{"compound": "TiSn5O12", "space_group": "Pc", "system": "start: r²SCAN, carriers: electrons", "method": "G0W0@r2SCAN", "electron effective mass m* from single-shot GW along the axis of smallest mass [m₀]": 0.20, "electron effective mass m* from one-shot GW along the axis of largest mass [m₀]": 28.49, "assured G0W0 electron DOS effective mass [m₀]": 0.43, "electron complexity factor (G0W0)": 1.5, "assured Fermi surface complexity factor for electrons from G0W0": 1.5}